Relaxed structures from a DFT study of Ni on B's site in BAs (F-43m)

They can include metastable forms and reference structures, such as a clean host or a free molecule. Learned potentials proposed many of the starting structures, and made any amorphous part.

A periodic cell (As108B107Ni, charge -2, net moment 1 μB), relaxed in HSE06:
216
Lattice="0 14.3535 0 -14.3535 0 0 0 0 14.3535" pbc="T T T"
B -4.783 -0.001 0.002
B -11.921 2.44 0.027
B -7.177 2.393 0
B -9.547 4.808 0.005
B 0.001 4.783 0.002
B -11.962 7.179 0
B -7.175 7.175 0
B -2.393 7.177 0
B -4.808 9.547 0.005
B -2.44 11.921 0.027
B -7.179 11.962 0
Ni -14.283 14.283 0.073
As -8.376 1.198 1.196
As -3.58 1.191 1.196
As -10.734 3.622 1.193
As -5.98 3.589 1.197
As -1.191 3.58 1.196
As -13.158 5.982 1.197
As -8.364 5.992 1.196
As -3.589 5.981 1.197
As -10.767 8.377 1.194
As -5.992 8.364 1.196
As -1.198 8.376 1.196
As -3.622 10.735 1.193
As -13.168 10.785 1.186
As -8.377 10.767 1.194
As -10.785 13.169 1.186
As -5.982 13.158 1.197
As -13.078 1.319 1.276
As -1.319 13.079 1.276
B -11.94 0.038 2.415
B -7.179 0.001 2.392
B -14.327 2.44 2.433
B -9.564 2.4 2.396
B -4.783 2.387 2.388
B -11.957 4.794 2.398
B -7.175 4.787 2.393
B -2.387 4.783 2.388
B -9.569 7.182 2.392
B -4.787 7.175 2.393
B -0.001 7.179 2.392
B -11.972 9.58 2.382
B -7.182 9.57 2.392
B -2.4 9.564 2.396
B -0.038 11.94 2.415
B -9.579 11.972 2.382
B -4.793 11.957 2.398
B -2.44 14.327 2.433
As -10.745 1.197 3.61
As -5.982 1.196 3.591
As -1.193 1.193 3.574
As -13.161 3.622 3.62
As -8.37 3.591 3.591
As -3.585 3.585 3.585
As -10.764 5.987 3.59
As -5.979 5.98 3.59
As -1.196 5.982 3.591
As -13.16 8.377 3.588
As -8.376 8.376 3.588
As -3.591 8.37 3.591
As -1.197 10.745 3.609
As -10.773 10.773 3.581
As -5.987 10.764 3.59
As -13.168 13.168 3.57
As -8.377 13.16 3.588
As -3.622 13.161 3.62
B -9.554 0.008 4.8
B -0.003 0.003 4.78
B -11.958 2.4 4.79
B -7.175 2.394 4.787
B -2.386 2.386 4.781
B -14.349 4.808 4.807
B -9.569 4.787 4.785
B -4.782 4.782 4.784
B -11.962 7.182 4.785
B -7.178 7.178 4.784
B -2.394 7.176 4.787
B -9.574 9.574 4.78
B -4.787 9.569 4.785
B -0.008 9.554 4.8
B -11.972 11.972 4.775
B -7.182 11.962 4.785
B -2.4 11.958 4.79
B -4.808 14.349 4.807
As -13.159 1.198 5.978
As -8.365 1.197 5.99
As -3.59 1.196 5.981
As -10.764 3.591 5.984
As -5.978 3.588 5.982
As -1.196 3.59 5.981
As -13.158 5.992 5.991
As -8.373 5.982 5.981
As -3.588 5.978 5.982
As -10.766 8.376 5.978
As -5.981 8.373 5.981
As -1.197 8.365 5.99
As -13.16 10.767 5.977
As -8.376 10.766 5.978
As -3.591 10.764 5.984
As -10.766 13.16 5.977
As -5.992 13.158 5.991
As -1.198 13.159 5.978
B -11.962 0.001 7.175
B -7.175 0.001 7.179
B -2.393 0.001 7.177
B -9.567 2.394 7.179
B -4.784 2.393 7.179
B 0 2.393 7.177
B -11.961 4.787 7.179
B -7.176 4.785 7.178
B -2.393 4.784 7.179
B -9.57 7.178 7.176
B -4.784 7.176 7.178
B 0 7.175 7.179
B -11.962 9.57 7.173
B -7.178 9.57 7.176
B -2.394 9.567 7.179
B -9.569 11.962 7.173
B -4.787 11.961 7.179
B -0.001 11.962 7.175
As -10.763 1.196 8.372
As -5.984 1.195 8.371
As -1.195 1.196 8.375
As -13.157 3.589 8.374
As -8.373 3.588 8.376
As -3.587 3.587 8.375
As -10.765 5.98 8.375
As -5.98 5.98 8.375
As -1.195 5.984 8.371
As -13.158 8.364 8.362
As -8.373 8.373 8.373
As -3.588 8.373 8.376
As -10.764 10.764 8.367
As -5.979 10.765 8.375
As -1.196 10.763 8.372
As -13.158 13.158 8.373
As -8.364 13.158 8.362
As -3.589 13.158 8.374
B -14.349 9.547 9.546
B -9.547 14.349 9.546
B -4.794 0.004 9.561
B 0.001 -0.001 9.571
B -11.966 2.388 9.572
B -7.176 2.393 9.571
B -2.393 2.393 9.571
B -9.57 4.782 9.572
B -4.784 4.784 9.571
B -0.004 4.794 9.561
B -11.961 7.176 9.567
B -7.176 7.176 9.57
B -2.393 7.176 9.571
B -9.569 9.569 9.567
B -4.782 9.57 9.572
B -11.957 11.957 9.561
B -7.175 11.961 9.567
B -2.387 11.966 9.572
As -13.161 10.735 10.732
As -10.735 13.161 10.732
As -13.158 1.191 10.774
As -8.373 1.196 10.764
As -3.599 1.189 10.756
As -10.769 3.585 10.77
As -5.979 3.587 10.767
As -1.189 3.599 10.756
As -13.157 5.981 10.765
As -8.373 5.978 10.766
As -3.587 5.979 10.767
As -10.764 8.37 10.763
As -5.978 8.373 10.766
As -1.196 8.373 10.764
As -8.37 10.764 10.763
As -3.585 10.769 10.77
As -5.981 13.158 10.765
As -1.191 13.158 10.774
B -14.327 11.921 11.914
B -11.921 14.327 11.914
B -7.177 0 11.961
B -2.404 0.021 11.95
B -9.574 2.386 11.968
B -4.784 2.393 11.961
B -0.021 2.404 11.951
B -11.966 4.783 11.967
B -7.176 4.784 11.962
B -2.393 4.784 11.961
B -9.567 7.176 11.96
B -4.784 7.176 11.962
B 0 7.177 11.961
B -11.958 9.565 11.954
B -7.176 9.568 11.96
B -2.386 9.574 11.968
B -9.564 11.958 11.954
B -4.783 11.966 11.967
As -13.079 13.08 13.036
As -1.221 1.221 13.133
As -10.781 1.193 13.161
As -5.979 1.196 13.159
As -13.158 3.58 13.163
As -8.373 3.59 13.159
As -3.598 3.599 13.165
As -10.763 5.982 13.159
As -5.984 5.984 13.159
As -1.195 5.979 13.159
As -13.159 8.376 13.157
As -8.365 8.365 13.158
As -3.59 8.373 13.159
As -10.745 10.745 13.157
As -5.982 10.763 13.159
As -1.193 10.781 13.161
As -8.376 13.159 13.157
As -3.58 13.158 13.163
B -2.403 2.404 14.333
B -9.554 9.554 14.346
B -11.94 11.94 14.316
B -9.574 0.003 14.351
B -4.794 4.794 14.35
B -0.003 9.574 14.351
